r2SCAN+rVV10 shifted to the HSE06 gap gives Sn3Se2S2 (C2/m, monoclinic) a calculated absorption onset energy minus bandgap of 0.02 eV, an energy at which direct absorption first reaches 10 per micrometre of 1.31 eV, a linear absorption coefficient (direct transitions, 589 nm) of 25 per μm and an ideal solar cell efficiency for a 0.5 μm thick absorber with direct absorption only of 22.7 %. r2SCAN+rVV10 shifted to the HSE06 gap gives Bi2Na2Rb3Fr (P3m1, trigonal) a calculated absorption onset energy minus bandgap of 0.26 eV, an energy at which direct absorption first reaches 10 per micrometre of 1.72 eV, a linear absorption coefficient (direct transitions, 589 nm) of 29 per μm and an ideal solar cell efficiency for a 0.5 μm thick absorber with direct absorption only of 5.7 %.